Calculated properties

We ran transition-state theory on HSE06-D3(BJ)//r2SCAN+rVV10 on the reaction GeH2* → GeH* + H* (decomposition of an adsorbed fragment; the group's H moves to a surface Si atom that is two bonds from its site) bridging the two atoms of one dimer (Si and Si) on otherwise clean Si0.5Ge0.5(001)-2×1, strained to the lattice of Si (−2.0%) (2.36 nm² cell) (remark: r2SCAN+rVV10 missed its lab check on barriers; one random arrangement of the alloy) and found that its log10 of the rate constant of crossing the barrier in s⁻¹ (400 °C) is 6.4, its log10 of the rate constant of crossing the barrier in s⁻¹ (600 °C) is 7.9, its log10 of the rate constant of crossing the barrier in s⁻¹ (800 °C) is 8.9 and its log10 of the rate constant of crossing the barrier in s⁻¹ (1000 °C) is 9.6.

We ran transition-state theory on RPBE//r2SCAN+rVV10 on the etch step *RuO + *O → RuO2(g) (the Ru is an adatom, and takes O from the terrace) on (0001) surface of ruthenium carrying 8.9 O per nm² on the terrace (surface unit cell of 1.01 nm²) (remark: not checked against measurements; the products lie above the transition state) and found that its log10 of the rate constant of crossing the barrier in s⁻¹ (25 °C) is 5.4, its log10 of the rate constant of crossing the barrier in s⁻¹ (250 °C) is 8.9 and its log10 of the rate constant of crossing the barrier in s⁻¹ (600 °C) is 10.7.

We ran transition-state theory on rev-vdW-DF2//r2SCAN+rVV10 on the reaction Si2H6(g) → SiH3* + SiH3* (dissociative adsorption; SiH3 goes to the Si atom and SiH3 to the Sn atom) at the two atoms of one dimer (bare Si and bare Sn) on hydrogen-passivated (2×1) reconstruction of the silicon (001) surface, outside the reaction site (surface cell area 2.36 nm²) (remark: r2SCAN+rVV10 missed its lab check on barriers; one fragment hasn't reached its own site) and found that its log10 of the rate constant of crossing the barrier in s⁻¹ (from the adsorbed state, 800 °C) is 10.0 and its log10 of the rate constant of crossing the barrier in s⁻¹ (from the adsorbed state, 1000 °C) is 10.4.

When the etch step (*Ge)SiCl3 + Cl(g) → *Ge• + SiCl4(g) (Cl• breaking the last Si-Ge back bond, from the Si side; once the site has reacted with 2 Cl2; Ge in place of two of the site's Si neighbours) on mono-Cl-terminated Si(100)-(2×1) (one Cl bonded to each dimer atom) (surface unit cell of 1.18 nm²) is calculated with transition-state theory on r2SCAN+rVV10 (remark: this method missed its lab check on barriers; includes the strain of a crowded layer; semilocal DFT tends to lower or remove radicals' barriers), the log10 of the rate constant of crossing the barrier in s⁻¹ (from the adsorbed state, 25 °C) is 5.9, the log10 of the rate constant of crossing the barrier in s⁻¹ (from the adsorbed state, 250 °C) is 8.8 and the log10 of the rate constant of crossing the barrier in s⁻¹ (from the adsorbed state, 600 °C) is 10.3.

When the etch step (*O)2Si(CH3)2 + HF(g) + HF(g) → (*O)2SiF(CH3) + CH4(g) + HF(g) (HF replacing CH3, with a second HF as the proton's relay) on a-SiO₂ with a surface Si-CH₃ concentration of 4.1 × 10¹⁴ cm⁻² (at the silicon atom that originally has 1.64 and 1.65 Å Si-O bonds and 1.84 and 1.85 Å Si-C bonds, losing the 1.85 Å bond, 1.45 nm² per cell) is calculated with transition-state theory on HSE06-D3(BJ)//r2SCAN+rVV10 (remark: r2SCAN+rVV10 missed its lab check on barriers; may include the release of crowding strain; one patch of a glass that a learned potential made; one site of one small amorphous model), the log10 of the rate constant of crossing the barrier in s⁻¹ (from the adsorbed state, 25 °C) is -23.3, the log10 of the rate constant of crossing the barrier in s⁻¹ (from the adsorbed state, 250 °C) is -8.3 and the log10 of the rate constant of crossing the barrier in s⁻¹ (from the adsorbed state, 600 °C) is -0.4.

When the reaction O-H* + O-HfCl3* → (O)2HfCl2* + HCl (later ligand exchange; following O-H* + HfCl4 → O-HfCl3* + HCl; the grafted Hf is bonded to one O and two OH of the surface) on (0001)-oriented α-Al₂O₃ with a hydroxylated surface, 15.3 bridge-bonded OH per nm² (surface cell area 1.37 nm²) is calculated with transition-state theory on ωB97M-V//r2SCAN+rVV10 (remark: r2SCAN+rVV10 missed its lab check on barriers; a lower path may exist; the products lie above the transition state), the log10 of the rate constant of crossing the barrier in s⁻¹ (100 °C) is -11.2, the log10 of the rate constant of crossing the barrier in s⁻¹ (200 °C) is -6.1, the log10 of the rate constant of crossing the barrier in s⁻¹ (300 °C) is -2.8 and the log10 of the rate constant of crossing the barrier in s⁻¹ (400 °C) is -0.5.

When the reaction O-H* + SiH3(NiPr2) → O-SiH3* + HNiPr2 (first ligand exchange) on amorphous InGaZnO₄ surface with an OH density of 6.9 nm⁻² (surface cell area 1.16 nm²) is calculated with transition-state theory on ωB97M-V//r2SCAN+rVV10 (remark: r2SCAN+rVV10 missed its lab check on barriers; a higher saddle may lie on the way; one patch of a glass that a learned potential made), the log10 of the rate constant of crossing the barrier in s⁻¹ (from the adsorbed state, 100 °C) is 4.0, the log10 of the rate constant of crossing the barrier in s⁻¹ (from the adsorbed state, 200 °C) is 5.8, the log10 of the rate constant of crossing the barrier in s⁻¹ (from the adsorbed state, 300 °C) is 6.9 and the log10 of the rate constant of crossing the barrier in s⁻¹ (from the adsorbed state, 400 °C) is 7.7.

We ran transition-state theory on rev-vdW-DF2//r2SCAN+rVV10 on the ligand transfer O* + SiF4 → O-SiF3* + F*, which hands F to a top Ga atom (originally bonded to 3 O) on bare beta-Ga₂O₃(010) (surface unit cell of 1.37 nm²) (remark: not checked against measurements; a higher saddle may lie on the way; the saddle covers only a later part of the step; the surface is metastable, as it has a lower form) and found that its log10 of the rate constant of crossing the barrier in s⁻¹ (from the adsorbed state, 150 °C) is 11.3, its log10 of the rate constant of crossing the barrier in s⁻¹ (from the adsorbed state, 250 °C) is 11.6 and its log10 of the rate constant of crossing the barrier in s⁻¹ (from the adsorbed state, 350 °C) is 11.8.

We ran transition-state theory on rev-vdW-DF2//r2SCAN+rVV10 on the reaction H* + Cl* → HCl(g) (recombinative desorption) at the two atoms of one dimer (Ge-H and Sn-Cl) on otherwise H-covered Ge(001)-2×1 (2.56 nm² cell) (remark: r2SCAN+rVV10 missed its lab check on barriers; the products lie above the transition state) and found that its log10 of the rate constant of crossing the barrier in s⁻¹ (300 °C) is 1.0, its log10 of the rate constant of crossing the barrier in s⁻¹ (400 °C) is 2.8 and its log10 of the rate constant of crossing the barrier in s⁻¹ (500 °C) is 4.1.

When the reaction H* + H* → H2(g) (recombinative desorption) at neighbouring atoms of two dimers in one row (Si-H and Si-H) on H-covered Si₀.₇₅Ge₀.₂₅(001), 2×1 reconstructed (surface cell area 2.41 nm²) is calculated with transition-state theory on ωB97M-V//r2SCAN+rVV10 (remark: r2SCAN+rVV10 missed its lab check on barriers; one random arrangement of the alloy), the log10 of the rate constant of crossing the barrier in s⁻¹ (400 °C) is -6.9, the log10 of the rate constant of crossing the barrier in s⁻¹ (600 °C) is -2.0, the log10 of the rate constant of crossing the barrier in s⁻¹ (800 °C) is 1.0 and the log10 of the rate constant of crossing the barrier in s⁻¹ (1000 °C) is 3.1.

We ran transition-state theory on r2SCAN+rVV10 on the etch step (*N)2(*NH)SiF + H2O(g) + H2O(g) → (*N)2SiF(OH)···*NH2 + H2O(g) (H2O adding across the Si-N back bond (to *NH), with a second H2O as the proton's relay) on β-Si3N4(0001) with 6.0 NH2 and 6.0 NH per nm² (1.50 nm² cell) (remark: this method missed its lab check on barriers; a lower path may exist) and found that its log10 of the rate constant of crossing the barrier in s⁻¹ (from the adsorbed state, 25 °C) is -16.1, its log10 of the rate constant of crossing the barrier in s⁻¹ (from the adsorbed state, 250 °C) is -4.3 and its log10 of the rate constant of crossing the barrier in s⁻¹ (from the adsorbed state, 600 °C) is 1.9.

We ran transition-state theory on HSE06-D3(BJ)//r2SCAN+rVV10 on the reaction N-H* + SiH2Cl2 → N-SiH2Cl* + HCl (first ligand exchange) on AlN(101̄0) with NH₂ on every surface Al and H on every surface N, one per atom (surface cell area 0.93 nm²) (remark: r2SCAN+rVV10 missed its lab check on barriers; a barrierless path may exist; a higher saddle may lie on the way; the saddle may be that of another motion) and found that its log10 of the rate constant of crossing the barrier in s⁻¹ (from the adsorbed state, 400 °C) is 3.4.

We ran transition-state theory on RPBE//r2SCAN+rVV10 on the reaction O-H* + HfCl4 → O-HfCl3* + HCl (first ligand exchange) on hydroxylated m-ZrO₂(1̄11) with 4.5 bridging OH groups per nm² (surface cell area 1.33 nm²) (remark: r2SCAN+rVV10 missed its lab check on barriers; a more strongly bound state lies off this path; the products lie above the transition state) and found that its log10 of the rate constant of crossing the barrier in s⁻¹ (from the adsorbed state, 100 °C) is -1.7, its log10 of the rate constant of crossing the barrier in s⁻¹ (from the adsorbed state, 200 °C) is 1.2, its log10 of the rate constant of crossing the barrier in s⁻¹ (from the adsorbed state, 300 °C) is 3.1 and its log10 of the rate constant of crossing the barrier in s⁻¹ (from the adsorbed state, 400 °C) is 4.5.

When the etch step *NbOCl2 + *Cl → NbOCl3(g) (the Nb is an adatom, and takes Cl from the terrace) on (110) surface of niobium carrying 3.3 Cl per nm² on the terrace (surface unit cell of 1.23 nm²) is calculated with transition-state theory on RPBE//r2SCAN+rVV10 (remark: not checked against measurements; the products lie above the transition state; the saddle may be that of another motion), the log10 of the rate constant of crossing the barrier in s⁻¹ (from the start of the path, 25 °C) is 2.3, the log10 of the rate constant of crossing the barrier in s⁻¹ (from the start of the path, 250 °C) is 6.8 and the log10 of the rate constant of crossing the barrier in s⁻¹ (from the start of the path, 600 °C) is 9.2.

When the reaction CH3* + H* → CH4(g) (recombinative desorption) at two bonded surface atoms (Ga-CH3 and N-H) on otherwise clean Al0.25Ga0.75N(10-10) (1.29 nm² cell) is calculated with transition-state theory on r2SCAN+rVV10 (remark: this method missed its lab check on barriers; one random arrangement of the alloy), the log10 of the rate constant of crossing the barrier in s⁻¹ (700 °C) is 1.0, the log10 of the rate constant of crossing the barrier in s⁻¹ (900 °C) is 3.0 and the log10 of the rate constant of crossing the barrier in s⁻¹ (1100 °C) is 4.5.

We ran transition-state theory on rev-vdW-DF2//r2SCAN+rVV10 on the reaction CH3* + H* → CH2* + H2(g) (elimination from an adsorbed fragment; the group's H leaves with the other site's H, and its C atom bonds to that site) at two neighbouring atoms of a step's edge (Si-CH3 and Si-H) on stepped 4H-SiC(0001̄) surface with bilayer steps, H-terminated except at the reaction site (surface cell area 2.62 nm²) (remark: not checked against measurements) and found that its log10 of the rate constant of crossing the barrier in s⁻¹ (1100 °C) is 0.6, its log10 of the rate constant of crossing the barrier in s⁻¹ (1350 °C) is 2.7 and its log10 of the rate constant of crossing the barrier in s⁻¹ (1600 °C) is 4.2.

When the reaction SiH2(g) + NH2* → NH(SiH3)* (insertion in a surface bond) at a surface Ga atom on H-terminated GaN(0001) apart from the reaction site (0.75 ML H coverage, H on an adjacent Ga, 1.05 nm² surface cell) is calculated with transition-state theory on HSE06-D3(BJ)//r2SCAN+rVV10 (remark: not checked against measurements; a higher saddle may lie on the way; the surface rearranged as it relaxed), the log10 of the rate constant of crossing the barrier in s⁻¹ (from the adsorbed state, 700 °C) is -2.9, the log10 of the rate constant of crossing the barrier in s⁻¹ (from the adsorbed state, 900 °C) is 0.0 and the log10 of the rate constant of crossing the barrier in s⁻¹ (from the adsorbed state, 1100 °C) is 2.1.

When the etch step *WO2 + *F → WO2F(g) (the W is an adatom, and takes F from the terrace) on W(110) with 3.5 F per nm² on its terrace (1.13 nm² cell) is calculated with transition-state theory on r2SCAN+rVV10 (remark: not checked against measurements; a higher saddle may lie on the way; the products lie above the transition state), the log10 of the rate constant of crossing the barrier in s⁻¹ (25 °C) is -4.1, the log10 of the rate constant of crossing the barrier in s⁻¹ (250 °C) is 3.1 and the log10 of the rate constant of crossing the barrier in s⁻¹ (600 °C) is 6.9.

When the reaction N-H* + TiCl4 → N-TiCl3* + HCl (first ligand exchange) on TiN(111), with a full layer of NH in the places of the next N (surface cell area 0.93 nm²) is calculated with transition-state theory on rev-vdW-DF2//r2SCAN+rVV10 (remark: r2SCAN+rVV10 missed its lab check on barriers; a higher saddle may lie on the way; a lower path may exist), the log10 of the rate constant of crossing the barrier in s⁻¹ (from the adsorbed state, 400 °C) is 6.5.